DFT results

formula & symmetry & case & experiment & theory & ionization potential (IP) [eV] \\
\hline
SrAl2Si2 & P-3m1 & (11-20) surface, 8.4 Å film & - & r2SCAN meta-GGA & 3.77 \\
wurtzite InAs & P63mc & (10-10) surface, 3.7 Å film & InAs (F-43m): ionisation energy 5.3 eV (photoemission threshold) & DFT (PBEsol) & 5.07 \\
GaAlAs2 & Pmn21 & (100) surface, 6.1 Å film & - & DFT-LDA & 5.45 \\
SnZnAsSb(11-20) surface & No. 160 & 10.6 Å thick layer & - & PW91 & 4.79 \\
TaNbO5 & Pmn21 & (100) surface, 3.9 Å film & - & DFT (PBE) & 6.78 \\
sudovikovite (platinum diselenide) & - & two-dimensional structure, 3L & - & rVV10 & 5.03 \\
hexagonal-diamond Ge & P63/mmc & (10-10) surface, 13.9 Å film, hydrogen-capped & - & DFT (PBEsol) & 4.19 \\
ordered Sb2Se1.5Te1.5 & No. 12 & two-dimensional structure, number of layers: 1 & - & HSE06 hybrid DFT & 5.34 \\
In3PSb2(100) surface & No. 119 & 6.8 Å thick layer & - & DFT (PBE) & 4.60 \\
HfO2 & - & (100) film, about 9 Å thick, with Zr for the outermost Hf & - & DFT (PBEsol) & 5.02 \\
ordered Mg0.5Zn0.5O(11-20) surface & No. 160 & 6.5 Å thick layer & - & r²SCAN+rVV10 & 5.66 \\
Ga2Al4Se3S3 & - & two-dimensional structure & - & HSEsol & 6.58 \\